Relaxed structures from a DFT study of Se on As's site at the As core of the Lomer edge dislocation in GaAs (F-43m)

They can include metastable forms and reference structures, such as a clean host or a free molecule. Learned potentials proposed many of the starting structures, and made any amorphous part.

The defect in the dipole's cell (As279Ga280Se, charge +1), relaxed in r2SCAN:
560
Lattice="19.9079 -20.1493 -2.0116 19.9108 20.1493 1.9971 0 0 16.0337" pbc="T T T"
Ga 19.969 -17.997 -0.007
As 22.057 -16.562 -0.009
As 18.096 -16.5 -0.008
Ga 24.426 -12.286 -0.01
Ga 20.438 -12.249 -0.008
Ga 16.543 -12.142 -0.006
Ga 12.63 -11.981 -0.005
As 26.505 -10.887 -0.012
As 18.529 -10.756 -0.007
As 22.449 -10.814 -0.01
As 10.615 -10.677 -0.004
As 14.636 -10.681 -0.006
Ga 8.636 -6.678 -0.003
Ga 12.595 -6.677 -0.005
Ga 16.49 -6.568 -0.006
Ga 20.351 -6.481 -0.009
Ga 24.348 -6.482 -0.013
Ga 28.415 -6.415 -0.027
Ga 32.591 -6.38 0.007
As 10.615 -5.362 -0.004
As 6.731 -5.226 -0.003
As 14.499 -5.226 -0.005
As 18.344 -5.039 -0.008
As 22.299 -5.031 -0.01
As 26.322 -4.985 -0.015
As 34.699 -4.95 -0.006
As 30.483 -4.884 -0.048
Ga 9.403 -1.238 -0.005
Ga 11.835 -1.239 -0.004
Ga 5.567 -0.822 -0.002
Ga 15.672 -0.821 -0.007
Ga 1.567 -0.74 -0.004
Ga 19.678 -0.742 -0.01
Ga 23.704 -0.698 -0.016
Ga 37.376 -0.689 -0.03
Ga 27.782 -0.609 -0.046
As 19.586 -19.395 2
Ga 18.299 -15.087 2
Ga 22.262 -15.14 1.997
As 20.334 -13.67 1.997
As 24.348 -13.737 1.995
As 16.479 -13.518 1.999
Ga 18.522 -9.364 1.998
Ga 22.441 -9.372 1.995
Ga 26.482 -9.404 1.994
Ga 30.513 -9.408 1.993
Ga 10.615 -9.335 2
Ga 14.622 -9.336 1.999
As 8.608 -8.019 2.001
As 12.621 -8.018 1.999
As 16.572 -7.936 1.998
As 20.461 -7.902 1.996
As 24.449 -7.935 1.994
As 28.493 -7.885 1.993
Ga 10.617 -4.03 2
Ga 6.854 -3.866 2.001
Ga 14.383 -3.866 1.999
Ga 18.144 -3.628 1.997
Ga 22.091 -3.604 1.995
Ga 30.035 -3.609 1.993
Ga 26.114 -3.547 1.994
Ga 34.982 -3.509 1.992
As 8.796 -2.511 2
As 12.44 -2.513 2
As 5.136 -2.212 2.003
As 16.101 -2.212 1.997
As 20.027 -2.147 1.997
As 24.007 -2.114 1.995
As 37.073 -2.092 1.991
As 28.084 -2.008 1.994
Se 33 -1.928 1.992
Ga 8.191 1.912 2.002
Ga 13.049 1.912 1.998
Ga 4.067 2.1 2.003
Ga 17.175 2.1 1.997
Ga 21.184 2.147 1.996
Ga 25.123 2.209 1.996
Ga 35.951 2.238 1.99
Ga 28.796 2.67 1.993
Ga 32.267 2.69 1.992
As 10.619 3.111 2
As 6.248 3.47 2.002
As 14.991 3.47 1.998
As 19.093 3.586 1.997
As 23.063 3.636 1.996
As 26.774 3.924 1.994
As 34.288 3.938 1.992
As 30.524 4.272 1.993
Ga 8.597 7.718 2
Ga 12.635 7.72 2
Ga 16.713 7.868 1.998
Ga 20.704 7.9 1.997
Ga 24.599 8.004 1.995
Ga 28.512 8.167 1.994
As 10.615 9.245 1.999
As 14.631 9.27 1.998
As 18.69 9.339 1.998
As 22.613 9.393 1.995
As 26.505 9.467 1.995
Ga 24.651 13.582 1.994
Ga 16.775 13.688 2.003
Ga 20.786 13.67 1.996
As 18.838 15.125 1.997
As 22.795 15.111 1.996
Ga 19.967 -17.997 4.008
As 22.055 -16.562 4.002
As 18.093 -16.502 4.006
Ga 24.426 -12.286 4
Ga 20.437 -12.249 4.002
Ga 16.543 -12.142 4.004
Ga 12.629 -11.981 4.004
As 26.505 -10.887 4
As 18.529 -10.756 4.003
As 22.449 -10.814 4
As 10.614 -10.677 4.004
As 14.635 -10.681 4.003
Ga 8.636 -6.678 4.006
Ga 12.595 -6.677 4.004
Ga 16.49 -6.568 4.003
Ga 20.351 -6.481 4.001
Ga 24.348 -6.481 4.002
Ga 28.416 -6.415 4.014
Ga 32.591 -6.381 3.978
As 10.615 -5.362 4.004
As 6.732 -5.226 4.005
As 14.499 -5.226 4.004
As 18.344 -5.039 4.001
As 22.299 -5.031 4.001
As 26.323 -4.985 4.003
As 34.699 -4.95 3.99
As 30.483 -4.884 4.034
Ga 9.403 -1.238 4.005
Ga 11.835 -1.239 4.005
Ga 5.568 -0.822 4.008
Ga 15.672 -0.821 4.002
Ga 1.567 -0.74 4.011
Ga 19.678 -0.742 4.003
Ga 23.705 -0.698 4.007
Ga 37.376 -0.688 4.011
Ga 27.782 -0.609 4.034
As 7.759 0.532 4.006
As 13.479 0.532 4.003
As 3.694 0.698 4.009
As 17.547 0.697 4.001
As 21.573 0.746 4.001
As 25.602 0.818 4.003
As 35.5 0.85 4.004
As 29.285 1.324 3.994
As 31.782 1.338 3.984
Ga 10.618 4.635 4.005
Ga 6.405 4.911 4.006
Ga 14.831 4.912 4.003
Ga 18.883 5.01 4.002
Ga 22.849 5.054 4.001
Ga 26.681 5.301 3.998
Ga 34.375 5.309 3.999
Ga 30.526 5.575 3.997
As 8.583 6.217 4.005
As 12.652 6.217 4.004
As 16.794 6.415 4.002
As 20.812 6.477 4.001
As 24.667 6.626 3.998
As 28.516 6.832 3.998
As 32.535 6.834 3.996
Ga 14.652 10.753 4.003
Ga 18.695 10.784 4.002
Ga 22.618 10.786 4
Ga 26.518 10.812 3.999
As 16.682 12.225 4.003
As 20.678 12.249 4.001
As 24.568 12.214 3.999
As 12.628 12.267 4.004
Ga 19.066 16.549 4.002
Ga 23.005 16.522 4.001
As 21.126 18.007 4.001
Ga 33.346 -0.539 4.058
As 19.567 -19.402 6.007
Ga 18.298 -15.088 6.01
Ga 22.262 -15.139 6.006
As 20.333 -13.67 6.007
As 24.348 -13.736 6.005
As 16.476 -13.521 6.007
Ga 18.523 -9.363 6.007
Ga 22.443 -9.371 6.005
Ga 26.483 -9.404 6.007
Ga 30.524 -9.399 5.999
Ga 10.615 -9.335 6.009
Ga 14.622 -9.336 6.007
As 8.607 -8.019 6.01
As 12.621 -8.019 6.008
As 16.572 -7.936 6.007
As 20.462 -7.902 6.006
As 24.451 -7.934 6.006
As 28.496 -7.888 6.018
Ga 10.617 -4.03 6.008
Ga 6.851 -3.866 6.01
Ga 14.384 -3.866 6.008
Ga 18.151 -3.627 6.006
Ga 22.113 -3.599 6.005
Ga 26.191 -3.526 6.007
Ga 34.854 -3.511 6.005
Ga 30.492 -3.331 6.006
As 8.794 -2.511 6.008
As 12.44 -2.513 6.009
As 5.129 -2.213 6.011
As 16.105 -2.213 6.006
As 20.038 -2.148 6.006
As 24.041 -2.118 6.006
As 37.013 -2.113 6.002
As 28.195 -2.025 6.013
As 32.846 -2.02 5.982
Ga 8.19 1.912 6.011
Ga 13.049 1.912 6.007
Ga 4.065 2.1 6.014
Ga 17.175 2.1 6.006
Ga 21.184 2.148 6.006
Ga 25.12 2.21 6.01
Ga 35.948 2.229 6.022
Ga 28.795 2.671 6
Ga 32.266 2.675 6.001
As 10.618 3.111 6.009
As 6.247 3.47 6.011
As 14.99 3.47 6.008
As 19.093 3.586 6.006
As 23.062 3.638 6.006
As 26.772 3.924 6
As 34.285 3.931 6
As 30.529 4.267 5.997
Ga 8.597 7.718 6.01
Ga 12.635 7.72 6.008
Ga 16.713 7.868 6.007
Ga 20.704 7.9 6.005
Ga 24.599 8.004 6.003
Ga 28.512 8.167 6.003
As 10.615 9.245 6.01
As 14.631 9.27 6.009
As 18.69 9.339 6.006
As 22.613 9.393 6.004
As 26.505 9.467 6.003
Ga 24.651 13.582 6.004
Ga 16.775 13.688 6.003
Ga 20.786 13.67 6.007
As 18.838 15.125 6.006
As 22.796 15.111 6.005
Ga 19.959 -17.999 8.01
As 22.05 -16.565 8.008
As 18.081 -16.51 8.009
Ga 24.428 -12.285 8.009
Ga 20.438 -12.248 8.01
Ga 16.542 -12.143 8.011
Ga 12.628 -11.983 8.012
As 26.507 -10.886 8.011
As 18.528 -10.757 8.011
As 22.45 -10.813 8.009
As 10.614 -10.678 8.013
As 14.634 -10.682 8.011
Ga 8.636 -6.677 8.014
Ga 12.596 -6.676 8.012
Ga 16.492 -6.567 8.011
Ga 20.358 -6.478 8.009
Ga 24.364 -6.472 8.008
Ga 28.46 -6.37 8.008
Ga 32.586 -6.365 8.003
As 10.615 -5.362 8.013
As 6.731 -5.226 8.014
As 14.501 -5.226 8.012
As 18.348 -5.039 8.01
As 22.308 -5.029 8.009
As 26.344 -4.977 8.009
As 34.702 -4.968 8.005
As 30.525 -4.841 8.002
Ga 9.401 -1.238 8.013
Ga 11.834 -1.238 8.013
Ga 5.562 -0.822 8.016
Ga 15.673 -0.822 8.011
Ga 1.554 -0.741 8.018
Ga 19.682 -0.742 8.01
Ga 23.714 -0.697 8.011
Ga 37.341 -0.692 8.007
Ga 27.803 -0.613 8.017
Ga 33.246 -0.613 8.001
As 7.755 0.531 8.015
As 13.48 0.532 8.011
As 3.687 0.696 8.017
As 17.549 0.697 8.01
As 21.577 0.746 8.009
As 25.611 0.817 8.01
As 35.443 0.82 8.004
As 29.282 1.337 8.006
As 31.771 1.339 8.004
Ga 10.618 4.636 8.013
Ga 6.405 4.912 8.016
Ga 14.831 4.913 8.011
Ga 18.882 5.011 8.01
Ga 22.848 5.055 8.01
Ga 26.681 5.3 8.006
Ga 34.372 5.306 8.006
Ga 30.527 5.57 8.003
As 8.583 6.217 8.015
As 12.652 6.219 8.013
As 16.794 6.416 8.012
As 20.811 6.478 8.01
As 24.667 6.626 8.007
As 28.518 6.829 8.005
As 32.534 6.832 8.004
Ga 14.645 10.764 8.009
Ga 18.692 10.786 8.009
Ga 22.618 10.786 8.009
Ga 26.519 10.812 8.008
As 16.681 12.23 8.009
As 20.678 12.249 8.01
As 24.568 12.213 8.008
As 12.629 12.29 8.008
Ga 22.994 16.522 8.01
Ga 19.032 16.554 8.012
As 21.108 18.004 8.01
As 19.568 -19.402 10.012
Ga 18.298 -15.089 10.009
Ga 22.262 -15.14 10.011
As 20.333 -13.671 10.011
As 24.348 -13.738 10.011
As 16.476 -13.521 10.015
Ga 18.525 -9.362 10.014
Ga 22.447 -9.368 10.012
Ga 26.495 -9.391 10.011
Ga 30.526 -9.393 10.01
Ga 10.615 -9.335 10.017
Ga 14.623 -9.335 10.015
As 8.608 -8.019 10.018
As 12.622 -8.018 10.016
As 16.574 -7.936 10.015
As 20.465 -7.901 10.013
As 24.457 -7.93 10.011
As 28.509 -7.868 10.01
Ga 10.617 -4.03 10.017
Ga 6.85 -3.865 10.018
Ga 14.385 -3.865 10.016
Ga 18.153 -3.626 10.013
Ga 22.118 -3.597 10.012
Ga 26.206 -3.517 10.011
Ga 34.842 -3.512 10.009
Ga 30.523 -3.348 10.01
As 8.793 -2.511 10.017
As 12.44 -2.513 10.017
As 5.128 -2.214 10.02
As 16.106 -2.213 10.014
As 20.041 -2.148 10.013
As 24.047 -2.118 10.012
As 37.004 -2.114 10.007
As 28.213 -2.024 10.011
As 32.837 -2.019 10.009
Ga 8.188 1.911 10.019
Ga 13.049 1.912 10.015
Ga 4.062 2.1 10.021
Ga 17.175 2.1 10.014
Ga 21.184 2.148 10.013
Ga 25.121 2.209 10.013
Ga 35.931 2.212 10.007
Ga 28.792 2.678 10.011
Ga 32.262 2.679 10.009
As 10.618 3.111 10.017
As 6.246 3.47 10.019
As 14.99 3.471 10.016
As 19.092 3.587 10.014
As 23.062 3.638 10.013
As 26.769 3.927 10.011
As 34.283 3.93 10.009
As 30.527 4.272 10.01
Ga 8.601 7.722 10.018
Ga 12.635 7.724 10.016
Ga 16.711 7.872 10.014
Ga 20.703 7.902 10.013
Ga 24.6 8.003 10.012
Ga 28.513 8.163 10.011
As 10.618 9.251 10.018
As 14.63 9.276 10.015
As 18.689 9.342 10.014
As 22.614 9.393 10.012
As 26.507 9.464 10.012
Ga 24.651 13.582 10.012
Ga 16.775 13.686 10.016
Ga 20.784 13.672 10.015
As 18.834 15.124 10.015
As 22.794 15.111 10.013
Ga 19.967 -17.997 12.012
As 22.055 -16.563 12.015
As 18.093 -16.502 12.013
Ga 24.428 -12.285 12.014
Ga 20.438 -12.249 12.015
Ga 16.543 -12.142 12.017
Ga 12.629 -11.981 12.02
As 26.507 -10.886 12.01
As 18.529 -10.756 12.017
As 22.45 -10.814 12.014
As 10.614 -10.677 12.021
As 14.635 -10.681 12.019
Ga 8.636 -6.678 12.022
Ga 12.596 -6.676 12.02
Ga 16.492 -6.567 12.019
Ga 20.358 -6.479 12.016
Ga 24.364 -6.472 12.014
Ga 28.46 -6.37 12.013
Ga 32.586 -6.365 12.015
As 10.615 -5.362 12.021
As 6.731 -5.226 12.022
As 14.501 -5.226 12.02
As 18.348 -5.039 12.017
As 22.308 -5.029 12.016
As 26.344 -4.977 12.012
As 34.702 -4.968 12.013
As 30.525 -4.841 12.018
Ga 9.401 -1.238 12.021
Ga 11.834 -1.238 12.021
Ga 5.562 -0.822 12.023
Ga 15.673 -0.822 12.018
Ga 1.554 -0.741 12.023
Ga 19.682 -0.742 12.017
Ga 23.714 -0.697 12.014
Ga 37.341 -0.692 12.007
Ga 27.803 -0.613 12.005
Ga 33.246 -0.613 12.017
As 7.755 0.531 12.023
As 13.48 0.532 12.019
As 3.687 0.696 12.024
As 17.549 0.697 12.017
As 21.577 0.746 12.016
As 25.611 0.817 12.015
As 35.443 0.82 12.01
As 29.282 1.337 12.015
As 31.772 1.339 12.014
Ga 10.619 4.637 12.021
Ga 6.406 4.912 12.022
Ga 14.83 4.914 12.019
Ga 18.881 5.012 12.018
Ga 22.847 5.056 12.017
Ga 26.681 5.3 12.016
Ga 34.372 5.305 12.011
Ga 30.527 5.569 12.016
As 8.585 6.218 12.021
As 12.652 6.221 12.02
As 16.793 6.419 12.019
As 20.81 6.48 12.018
As 24.666 6.626 12.017
As 28.518 6.829 12.016
As 32.534 6.832 12.014
Ga 14.645 10.765 12.02
Ga 18.693 10.785 12.019
Ga 22.617 10.787 12.017
Ga 26.519 10.812 12.015
As 16.683 12.226 12.02
As 20.677 12.249 12.018
As 24.568 12.213 12.016
As 12.631 12.287 12.021
Ga 22.992 16.523 12.017
Ga 19.026 16.556 12.019
As 21.105 18.003 12.018
As 19.585 -19.396 14.019
Ga 18.299 -15.087 14.018
Ga 22.263 -15.14 14.019
As 20.334 -13.67 14.02
As 24.349 -13.737 14.019
As 16.479 -13.518 14.022
Ga 18.523 -9.364 14.022
Ga 22.443 -9.371 14.018
Ga 26.483 -9.404 14.014
Ga 30.524 -9.399 14.02
Ga 10.615 -9.335 14.025
Ga 14.623 -9.335 14.023
As 8.608 -8.019 14.026
As 12.622 -8.018 14.024
As 16.573 -7.936 14.023
As 20.462 -7.903 14.02
As 24.451 -7.935 14.016
As 28.496 -7.888 14.003
Ga 10.617 -4.03 14.025
Ga 6.851 -3.866 14.026
Ga 14.384 -3.866 14.024
Ga 18.151 -3.627 14.021
Ga 22.113 -3.599 14.019
Ga 26.191 -3.527 14.014
Ga 34.854 -3.511 14.012
Ga 30.492 -3.331 14.013
As 8.794 -2.511 14.025
As 12.44 -2.513 14.025
As 5.129 -2.213 14.028
As 16.105 -2.213 14.022
As 20.038 -2.148 14.021
As 24.041 -2.118 14.018
As 37.013 -2.113 14.012
As 28.195 -2.025 14.008
As 32.846 -2.02 14.036
Ga 8.19 1.912 14.026
Ga 13.049 1.912 14.023
Ga 4.065 2.1 14.027
Ga 17.175 2.1 14.021
Ga 21.183 2.148 14.019
Ga 25.12 2.21 14.015
Ga 35.948 2.229 13.993
Ga 28.795 2.671 14.021
Ga 32.265 2.675 14.017
As 10.619 3.111 14.025
As 6.248 3.47 14.026
As 14.99 3.471 14.023
As 19.092 3.587 14.021
As 23.061 3.638 14.02
As 26.772 3.924 14.021
As 34.285 3.931 14.017
As 30.529 4.267 14.023
Ga 8.601 7.722 14.026
Ga 12.635 7.724 14.025
Ga 16.711 7.871 14.024
Ga 20.703 7.902 14.023
Ga 24.599 8.004 14.02
Ga 28.512 8.167 14.019
As 10.618 9.251 14.025
As 14.63 9.275 14.025
As 18.689 9.342 14.024
As 22.613 9.393 14.021
As 26.505 9.466 14.02
Ga 24.651 13.582 14.02
Ga 16.775 13.686 14.024
Ga 20.784 13.673 14.022
As 18.834 15.124 14.022
As 22.795 15.111 14.021
Ga 33.345 -0.539 15.961
As 7.759 0.532 16.031
As 13.479 0.532 16.027
As 3.694 0.698 16.032
As 17.547 0.697 16.025
As 21.572 0.746 16.024
As 25.602 0.818 16.022
As 35.5 0.85 16.01
As 29.285 1.324 16.027
As 31.781 1.338 16.034
Ga 10.619 4.636 16.029
Ga 6.406 4.912 16.03
Ga 14.831 4.913 16.028
Ga 18.882 5.01 16.026
Ga 22.849 5.054 16.025
Ga 26.681 5.301 16.024
Ga 34.376 5.309 16.017
Ga 30.526 5.574 16.022
As 8.584 6.217 16.029
As 12.652 6.219 16.028
As 16.794 6.416 16.027
As 20.812 6.477 16.026
As 24.666 6.626 16.025
As 28.516 6.832 16.023
As 32.535 6.833 16.021
Ga 14.645 10.764 16.031
Ga 18.692 10.786 16.029
Ga 22.617 10.787 16.025
Ga 26.518 10.812 16.024
As 16.681 12.23 16.031
As 20.677 12.249 16.025
As 24.568 12.214 16.024
As 12.629 12.29 16.033
Ga 22.994 16.522 16.025
Ga 19.032 16.554 16.025
As 21.108 18.003 16.025
